Simulation summary

We ran AM05 on the Pt4V(110) surface [No. 87] (13.0 Å film) (remark: doubtful: it includes the strain energy of another functional's geometry) and found that its γ_surf is 2.73 J/m2.

We ran r²SCAN+rVV10 on D024 Pt3Ti [No. 194] and found that its D(E) averaged from about 0.4 eV below to about 0.4 eV above E_F is 0.493 states/eV per atom.

We ran MACE-MPA-0 (machine-learned potential) on Zn6La2Ge3 [No. 189] and found that its heat of formation is -0.46 eV/atom.

We ran PBEsol+DMFT on neutral Va_Fe in cubic ZrFeF6 (32-atom cell) and found that its largest persistent d-electron local moment in the paramagnet is 4.851 μ_B and its maximum instantaneous local moment of a d shell is 4.866 μ_B.